Calculated properties

NaNbS3 [Pna21] / G0W0 with spin-orbit coupling / theoretical bandgap 1.31 eV
Co2Ni3B4 [Immm] / r2SCAN / theoretical bandgap 0.00 eV
zinc-blende gallium arsenide [F-43m] / HSE06 / theoretical bandgap 1.36 eV [experiment: band gap 1.43 eV (sphalerite, at Γ)]
orthorhombic distrontium silicide [Pnma] / HSE06 / theoretical bandgap 0.81 eV
Cs4OCl2 [C2/m] / HSE06 / theoretical bandgap 2.89 eV
delafossite YCuO2 [R-3m] / DD-r²SCANH with spin-orbit coupling / theoretical bandgap 4.54 eV [experiment: YCuO2 (phase not stated): optical gap 3.5 eV]
CaThP2 [R-3m] / HSE06 / theoretical bandgap 0.83 eV
ZrTiGe [I4/mmm] / r2SCAN / theoretical bandgap 0.00 eV
CaSnTe2 [P4/nmm] / DD-r²SCANH with spin-orbit coupling / theoretical bandgap 0.69 eV
Cs3NiH4F [P4/mmm] / HSE06 / theoretical bandgap 2.17 eV
BaSrIn4P4 [P-3m1] / r2SCAN / theoretical bandgap 0.60 eV
beryllium titanate (BeTiO3) [Amm2] / DD-r²SCANH / theoretical bandgap 5.62 eV
Bi2B3N3Te4 [P321] / HSE06 / theoretical bandgap 0.67 eV
KCu2TaS4 [Ama2] / r2SCAN / theoretical bandgap 2.22 eV
Ca3Sn2Ge3 [Cmcm] / r²SCAN+rVV10 / theoretical bandgap 0.00 eV
CsAcO2 [P63/mmc] / r2SCAN / theoretical bandgap 3.29 eV
NaSc(SO4)2 [C2/m] / HSE06 / theoretical bandgap 6.18 eV
germanium-II / r2SCAN / theoretical bandgap 0.00 eV
Ag3TeSe3Cl [R3m] / DD-RSH-CAM with spin-orbit coupling / theoretical bandgap 2.23 eV
LuAlF6 [P312] / HSE06 / theoretical bandgap 9.97 eV
SrZnSi2O6 [C2/c] / an optimally tuned hybrid with spin-orbit coupling / theoretical bandgap 7.77 eV
thallium perrhenate (TlReO4) [I-42m] / r2SCAN / theoretical bandgap 3.94 eV
TlSn2Te3 [P-3m1] / r²SCAN+rVV10 / theoretical bandgap 0.00 eV
MgSb2Te3I2 [P-3m1] / HSE06 / theoretical bandgap 1.06 eV